First-principles data

Calculations on the ZnCd<sub>2</sub>Se<sub>2</sub>Te (11-20) surface (space group P3m1) (8.8 Å thick layer) with GGA-PBE yield an electron affinity χ of 4.2 eV.